Computed values

Task: estimate the DFT-PBEsol result for Sn$_{2}$CoZr$_{6}$ (P$\bar{6}$2m, #189).
Answer: thermal pressure coefficient at room temperature (PBEsol) 3.00 MPa/K

Task: estimate the DFT-PBEsol result for LaB6 (Pm-3m).
Answer: thermal pressure coefficient at room temperature (PBEsol) 2.79 MPa/K

Task: estimate the DFT-PBEsol result for ZnNi$_{3}$N (Pm$\bar{3}$m, #221).
Answer: thermal pressure coefficient at room temperature (PBEsol) 6.61 MPa/K

Q: What does DFT-PBEsol give for TaH2 (Fm-3m)?
A: The thermal pressure coefficient at room temperature (PBEsol) is 3.36 MPa/K and the abs(mean α$_{L}$) (PBEsol, 300 K) is 5.8 10⁻⁶/K.